Task: estimate the transition-state theory on HSE06-D3(BJ)//r2SCAN+rVV10 (no better than guessing on published processes) result for the initial uptake of HfCl4 after the inhibitor acetic acid (100 Pa; a full layer wherever it stays) on amorphous MoO3 with 4.1 OH per nm² (a model of molybdenum's native oxide) versus amorphous SiO2 with 4.1 OH per nm² (precursor at 10 Pa) (remark: r2SCAN+rVV10 missed its lab check on sticking probabilities; first steps on ideal surfaces, not a film's selectivity; one patch of a glass that a learned potential made; the limits are for a further step that takes 1 s or no time; the slab has a lower form; this approach missed its lab check on selectivity; uptake on SiO2 may be too low; uptake on oxidised Mo is rough).
Answer: lower limit of log10 of the uptake rate on oxidized Mo over that on SiO<sub>2</sub> at 150 °C -6.7, lower limit of log10 of the uptake rate on oxidized Mo over that on SiO<sub>2</sub> at 250 °C -5.0, upper estimate of the log10 relative uptake rate, surface-oxidized Mo versus SiO<sub>2</sub>, at 150 °C 3.1 and upper estimate of the log10 relative uptake rate, surface-oxidized Mo versus SiO<sub>2</sub>, at 250 °C 2.6